Computed values

We ran SevenNet-l3i5 (machine-learned potential) on CaHOBr (P63mc) and found that its energy of formation is -2.0 eV per atom.
When VFeIrPt (Pmmm) is calculated with WC (remark: doubtful: it includes the strain energy of another functional's geometry), the energy of formation is -0.4 eV per atom.
When AuSbTe (C2/c) is calculated with PBEsol+D3(BJ) (remark: doubtful: it includes the strain energy of another functional's geometry), the energy of formation is 0.0 eV per atom.
We ran DFT (PBEsol) on BeCd3Te4 (P3m1) and found that its energy of formation is -0.3 eV per atom.
We ran PET-OMat-S (machine-learned potential) on Ca4Pd4MgZn (C2/m) and found that its energy of formation is -0.7 eV per atom.
When V2HfWS8 (Pmm2) is calculated with rVV10, the energy of formation is -1.0 eV per atom.
When FeZn (Pm-3m) is calculated with r2SCAN meta-GGA, the energy of formation is 0.1 eV per atom.
We ran GAM on Cd4Hg3S6Se (R3m) and found that its energy of formation is -0.3 eV per atom.
We ran r2SCAN+D3(BJ)-ATM on TaW6 (R-3m) and found that its energy of formation is -0.1 eV per atom.
When SrCaRh2Ge2 (P4mm) is calculated with PET-OMat-S (machine-learned potential), the energy of formation is -0.7 eV per atom.
We ran DFT (PBEsol) on Ta8SiGe3 (P422) and found that its energy of formation is -0.4 eV per atom.
When FrScTe2 (P6_3/mmc) is calculated with DFT (PBEsol), the energy of formation is -1.2 eV per atom.